Simulation summary

formula & symmetry & theory & remark & result \\
\hline
HfCuAg2 & P4/nmm & r²SCAN & - & volume 17 Å³ per atom \\
Sc3V3CH & Cm & r²SCAN & the magnetic order is undecided & net magnetic moment 0.1 μB per atom \\
BaMnO2(001) surface & Imma & r²SCAN & - & ionization potential 2.6 eV \\
ScTa6Ge & Pmma & r²SCAN & - & volume 18 Å³ per atom \\
NiIr3Sb12 & R-3 & r²SCAN & - & shear modulus 58 GPa; Young's modulus 146 GPa \\
Mg5Ni3O8 & I4/mmm & r²SCAN & - & formation energy -2.3 eV per atom \\
Ti4NbAl & P3m1 & GGA-PBEsol & - & calculated band gap 0.0 eV \\
TlAuSe & Pmma & optB86b-vdW & - & volume 28 Å³ per atom \\
Cu2OsTaO6 & R-3 & r2SCAN+U & - & net moment per magnetic atom with spins free to turn 0.00 μB \\
Li3FeO4 & P2/c & r2SCAN+U & - & shear modulus 77 GPa; Young's modulus 184 GPa \\
Ca2AlAsO6 & P21/c & HSEsol & - & formation energy -2.7 eV per atom \\
YMn2AlC & Cmcm & GGA-PBEsol & - & density 5.67 g/cm³; energy above competing phases 140 meV/atom; states at Fermi level 0.72 per eV per atom \\
PdB & P-1 & r²SCAN & - & net magnetic moment 0.0 μB per atom \\
AgAu5Se3 & P-3m1 & r2SCAN+rVV10 & - & density 10.31 g/cm³; energy above competing phases 134 meV/atom; cohesive energy 3.32 eV/atom \\
In12P10S3(52-70) surface & R3 & r2SCAN+rVV10 & may be polar & surface energy 0.8 J/m² \\
Cu2O(SeO4) & C2/c & r2SCAN+U & - & volume 12 Å³ per atom \\